## Na2TlPSe4 in I-42m, tetragonal
PET-OMat-S (machine-learned potential) results
remark: without LO-TO splitting
highest-frequency Γ mode without LO–TO splitting: 402 cm⁻¹

## MgZn2Te3 in Cmc21, orthorhombic
CAM-B3LYP results
lowest q = 0 optical phonon frequency ν_opt (minus sign if imaginary): 47.70 cm⁻¹

## Zn2P2O7 (zinc pyrophosphate) in C2/c, monoclinic
r2SCAN meta-GGA results
ε_s: 8.1
measured: static permittivity 7.5 (α, ceramic, microwave frequency, sintered at 875 C)

## RuRhPtAl3 in Amm2, orthorhombic, +3% equibiaxial strain in (001)
HSE06 hybrid DFT results
calculated band gap: 0.00 eV

## Hf2N2Se in P-3m1, trigonal
PET-MAD-S 1.6 (machine-learned potential) results
atomic volume: 15.0 Å³/atom

## CuAl2AsTe2 in I-4m2, tetragonal
LDA+U results
remark: without LO-TO splitting
highest-frequency Γ mode without LO–TO splitting: 370 cm⁻¹

## Sc3As2S in Immm, orthorhombic, (100)-plane biaxial strain: -3%, cell clamped out of plane
DFT (PBEsol) results
remark: without LO-TO splitting
highest-frequency Γ mode without LO–TO splitting: 331 cm⁻¹

## Au2CuSi in P4/mmm, tetragonal
vdW-DF3-opt1 results
ΔH_f: 0.07 eV/atom

## In8PAs7 in R3m
PET-OMat-S (machine-learned potential) results
atomic volume: 29.3 Å³/atom

## HfAl2Mn3 in P4/mmm, tetragonal
DFT-LDA results
magnetization M: 0.89 Bohr magnetons per atom

## HfSe2Br2 in C2/m
BEEF-vdW results
atomic volume: 30.1 Å³/atom

## Ir2Si3 in P-3m1, on the lattice of Co2Si3
HSE06 hybrid DFT results
calculated band gap: 0.00 eV

## LaY2NC2 in P-3m1, trigonal
r2SCAN meta-GGA results
atomic volume: 17.1 Å³/atom

## Ba6SeSTe4 in C2/m, monoclinic
HSE06 hybrid DFT results
calculated band gap: 2.36 eV

## Fe2CrCSn in P4/mmm, tetragonal, +3% [001] uniaxial strain
PBEsol+DMFT results
largest lasting magnetic moment of any d shell in the paramagnetic regime: 1.339 μB
maximum equal-time d-shell moment: 2.405 μB
quasiparticle mass renormalization: 3.387

## Na2PbCl4 in Cmmm, orthorhombic
WC results
m_h* (harmonic average over directions): 1.744 m₀